Computed values

crystal & space group & system & method & remark & E_b of the most stable configuration found (E_b > 0 for attraction) [eV] \\
\hline
Cu & Fm-3m & F-N pair (F on Cu's site and interstitial N), 108-site supercell & r²SCAN & not checked against measurements & 0.337 \\